First-principles data

When an isolated sheet of Re2SSe3 (No. 2) (N = 3 layers) is calculated with HISS, the conduction band minimum below the vacuum level is 4.02 eV. When the (11-20) surface of Rb2LiCoCl6 (P-3m1) (13.7 Å film) is calculated with HSE06, the conduction band minimum below the vacuum level is 4.24 eV. When the Sr2ZnPAs(100) surface (No. 36) (4.2 Å thick layer) is calculated with optB88-vdW, the conduction band minimum below the vacuum level is 2.80 eV. We ran PBE0@PBE on the RbK2Cl3(010) surface (No. 71) (9.5 Å thick layer) and found that its conduction band minimum below the vacuum level is 0.70 eV.